compound; symmetry; case; functional; remark; result
TiAl3; Pm-3m; on the lattice of TiRu3; DFT-r2SCAN; -; "mean distance to the nearest neighbour 2.705 Å; mean distance from the Al site to its 12 nearest neighbours 2.705 Å"
cubic Ti4N; Pm-3m, cubic; on the lattice of Zr4N; DFT-r2SCAN; -; "mean distance to the nearest neighbour 2.471 Å; mean distance from the Ti site to its first shell of neighbours 2.912 Å"
hexagonal Ga2S3; P61, hexagonal; -; DFT-PBEsol; doubtful; "mean distance to the nearest neighbour 2.248 Å; shortest distance from Ga to its first shell of neighbours 2.205 Å"
NbWSe4; P2/m; on the lattice of NbWS4; rVV10; -; "mean distance to the nearest neighbour 2.569 Å; mean distance from the Se site to its 3 nearest neighbours 2.577 Å"
rhombohedral BaSbO3; R3, rhombohedral; on the lattice of BaBiO3; DFT-HSE06; -; "mean distance to the nearest neighbour 2.163 Å; mean distance from the Sb site to its 6 nearest neighbours 2.212 Å"
orthorhombic Ni3S; Cmcm, orthorhombic; on the lattice of Pd3S; DFT-PBEsol; -; "mean distance to the nearest neighbour 2.240 Å; mean distance from the Ni site to its 2 nearest neighbours 2.282 Å"
Ti2NbSi2; P4/mbm; +3% uniaxial strain along [110], other dimensions held; DFT-r2SCAN; -; "mean distance to the nearest neighbour 2.533 Å; shortest distance from Nb to its first shell of neighbours 2.664 Å; longest distance from Nb to its first shell of neighbours 2.708 Å"
rhombohedral MoPd3; R-3m, rhombohedral; +6.75% shear strain between [1-100] and [11-20]; DFT-r2SCAN; -; "mean distance to the nearest neighbour 2.684 Å; shortest distance from Pd to its first shell of neighbours 2.684 Å; longest distance from Pd to its first shell of neighbours 2.855 Å"
hexagonal LaZrSi3; P63/mmc, hexagonal; on the lattice of LaTaSi3; DFT-r2SCAN; -; "mean distance to the nearest neighbour 2.568 Å; mean distance from the Zr site to its 8 nearest neighbours 2.720 Å"
NaHgBiBr3Cl3; P1; -; DFT-r2SCAN; doubtful: two programs disagree under PBEsol; "mean distance to the nearest neighbour 2.639 Å; lattice constant b 6.972 Å; lattice constant c 7.264 Å"
Mg4LaAg; P4/mmm; on the lattice of Mg4ScAg; DFT-r2SCAN; -; "mean distance to the nearest neighbour 2.946 Å; mean distance from the La site to its 12 nearest neighbours 3.351 Å"
rhombohedral GaAl2BAs4; R3m, rhombohedral; on the lattice of GaAl2BP4; DFT-r2SCAN; -; "mean distance to the nearest neighbour 2.231 Å; mean distance from the As site to its first shell of neighbours 2.277 Å"
ScZrZnCd; I4/mmm; on the lattice of YZrZnCd; DFT-r2SCAN; -; "mean distance to the nearest neighbour 3.046 Å; mean distance from the Sc site to its 14 nearest neighbours 3.257 Å"
hexagonal TaAu3; P63/mmc, hexagonal; on the lattice of TaRh3; DFT-r2SCAN; -; "mean distance to the nearest neighbour 2.709 Å; mean distance from the Au site to its 12 nearest neighbours 2.734 Å"
hexagonal VNiC; P-62m, hexagonal; on the lattice of TiNiC; DFT-r2SCAN; -; "mean distance to the nearest neighbour 2.169 Å; mean distance from the V site to its 11 nearest neighbours 2.426 Å"
monoclinic Ba2ScNbO6; C2/m, monoclinic; on the lattice of Sr2ScNbO6; DFT-r2SCAN; -; "mean distance to the nearest neighbour 2.152 Å; mean distance from the Ba site to its 5 nearest neighbours 2.846 Å"
RbH2PO3S; Cm; on the lattice of KH2PO3S; DFT-HSE06; -; "mean distance to the nearest neighbour 1.497 Å; mean distance from the Rb site to its 5 nearest neighbours 3.007 Å"
monoclinic BaSrCdTeO6; Cm, monoclinic; on the lattice of BaSrZnTeO6; DFT-PBEsol; -; "mean distance to the nearest neighbour 2.048 Å; mean distance from the Cd site to its 6 nearest neighbours 2.170 Å"
Ba2Cu; I4/mmm; on the lattice of Ba2Ag; DFT-r2SCAN; -; "mean distance to the nearest neighbour 3.471 Å; mean distance from the Cu site to its 8 nearest neighbours 3.471 Å"
orthorhombic TiSiO4; Cmmm, orthorhombic; +3% shear strain between [010] and [001]; DFT-r2SCAN; -; "mean distance to the nearest neighbour 1.814 Å; shortest distance from O to its first shell of neighbours 1.789 Å; longest distance from O to its first shell of neighbours 1.997 Å"
cubic TaRuP; F-43m, cubic; on the lattice of TaRuAs; DFT-r2SCAN; -; "mean distance to the nearest neighbour 2.570 Å; mean distance from the P site to its 4 nearest neighbours 2.570 Å"
tetragonal Pt2CdGa; P4/mmm, tetragonal; -; DFT-r2SCAN; -; "mean distance to the nearest neighbour 2.699 Å; lattice constant a 2.921 Å; lattice constant c 7.460 Å; mean distance from the Cd site to its 12 nearest neighbours 2.941 Å"
rhombohedral ZnGeN2; R-3m, rhombohedral; on the lattice of ZnSiN2; DFT-r2SCAN; -; "mean distance to the nearest neighbour 2.006 Å; mean distance from the Ge site to its 6 nearest neighbours 1.963 Å"
orthorhombic HfTi2C; Cmmm, orthorhombic; on the lattice of HfTi2O; DFT-PBEsol; -; "mean distance to the nearest neighbour 2.104 Å; mean distance from the C site to its 6 nearest neighbours 2.123 Å"